1. BAs (space group F-43m) doped with 5.7×10²⁰ cm⁻³ Sn occupying 1.56% of the B sublattice, host at its undoped r2SCAN lattice constants, with an ordered array of neutral impurities: r2SCAN meta-GGA (remark: not checked against measurements) (EF − E_CBM)_SOC − (EF − E_CBM)_noSOC for the rigid-band pristine host with the same number of electrons -0.001 eV
2. SiC (carborundum) (F-43m), one-dimensional strain normal to (110), laterally clamped: r2SCAN meta-GGA lowest vibrational frequency of a small supercell strained 21% in tension (rigid translations removed, imaginary shown as negative) 6.20 THz